{"compound": "CuScS2", "space_group": "P3m1, #156", "method": "r²SCAN+rVV10", "ΔE_f [eV atom⁻¹]": -1.5}
{"compound": "La3V4O12", "space_group": "Pmmm, #47", "system": "spin-restricted", "method": "GGA-PBE", "ΔE_f [eV atom⁻¹]": -2.8}
{"compound": "Cs2MnFeCl6", "space_group": "C2/m", "method": "r²SCAN+U", "ΔE_f [eV atom⁻¹]": -1.8}
{"compound": "WCoB", "space_group": "P-62m, #189", "system": "spin-restricted", "method": "r²SCAN", "ΔE_f [eV atom⁻¹]": -0.3}
{"compound": "KLuTa2O7", "space_group": "I-4m2", "method": "HSE", "ΔE_f [eV atom⁻¹]": -3.0}
{"compound": "SrCoF6", "space_group": "R-3, #148", "method": "r²SCAN", "ΔE_f [eV atom⁻¹]": -2.8}
{"compound": "CuUN2", "space_group": "R-3m, #166", "method": "r²SCAN", "ΔE_f [eV atom⁻¹]": -1.0}
{"compound": "BaRh3In2", "space_group": "P6/mmm, #191", "method": "r²SCAN", "ΔE_f [eV atom⁻¹]": -0.4}
{"compound": "NiSeCl", "space_group": "Pmmn", "method": "r²SCAN+rVV10", "ΔE_f [eV atom⁻¹]": -0.6}
{"compound": "CuPS", "space_group": "Cc, #9", "method": "HSEsol", "ΔE_f [eV atom⁻¹]": -0.3}
{"compound": "ThIr3Si2", "space_group": "P6/mmm, #191", "method": "r²SCAN", "ΔE_f [eV atom⁻¹]": -1.0}
{"compound": "Y2Ni8Zn9", "space_group": "R-3m", "method": "r²SCAN", "ΔE_f [eV atom⁻¹]": -0.3}
{"compound": "cadmium gallium telluride", "space_group": "I-42m, #121", "method": "HSEsol", "ΔE_f [eV atom⁻¹]": -0.4}
{"compound": "ZrCoSi", "space_group": "Pnma", "system": "no spin", "method": "r²SCAN", "ΔE_f [eV atom⁻¹]": -0.8}
{"compound": "Li2CrO3", "space_group": "Ama2, #40", "method": "r²SCAN+U", "ΔE_f [eV atom⁻¹]": -2.2}
{"compound": "Rb2NaVI6", "space_group": "C2/m", "method": "r²SCAN+rVV10", "ΔE_f [eV atom⁻¹]": -1.2}